Computed values

With r²SCAN, we obtain for BaIrSn5 (No. 123) a colour CIELAB (L*) of 81, a colour CIELAB (a*) of -1, a colour CIELAB (b*) of 0.00 and a colour CIELAB (C*) of 1.

Calculations on CaLaPdSn2 (No. 12) with r²SCAN yield a colour CIELAB (L*) of 75, a colour CIELAB (a*) of -2, a colour CIELAB (b*) of 2 and a colour CIELAB (C*) of 3.